DFT results

* NaZrO(BO3) in Pnma: r2SCAN mass density 3.60 g/cm3, decomposition energy (negative if stable) 91 meV/atom, cohesive energy Ec 6.38 eV per atom
* Na1 O6 Rb1 Ta2 in R3m: HSE06, on the structure from r2SCAN ion-clamped dielectric constant from the HSE06 hybrid functional 4.38